Computed values

* ordered YSc0.5In0.5N2 [P4/mmm, no. 123], ε_biax = -1.5% in the (001) plane: DFT-PBEsol (remark: without LO-TO splitting) highest zone-center phonon frequency 485 cm-1
* BaZn [Pm-3m, no. 221]: BEEF-vdW density of states within about 0.4 eV of the Fermi level 0.887 states/eV per atom
* MgSr2Sb2 [P-3m1, no. 164]: r²SCAN0 volume 34.5 Å³/atom
* ordered GaP0.25Sb0.75 [P3m1, no. 156]: TASK density of states within about 0.2 eV of the Fermi level 0.020 states/eV per atom